Within DFT (r2SCAN), Mg₆CrN₅ (P6₃/mcm) is found to have a principal EFG component Vzz at the Mg site of 1.74 ×10²¹ V/m², a ηQ(Mg) of 0.45, a Mg NQCC (absolute value) of 8.36 MHz, a highest-frequency Mg NQR line of 2.42 MHz, a principal EFG component Vzz at the Cr site of 8.48 ×10²¹ V/m² and a ηQ(Cr) of 0.77.

Within r2SCAN+rVV10, Sr₄Bi₂N (Cmmm) is found to have an ε″ (interband, 3 eV) of 7.9 and an ε″ (interband, 5 eV) of 6.4.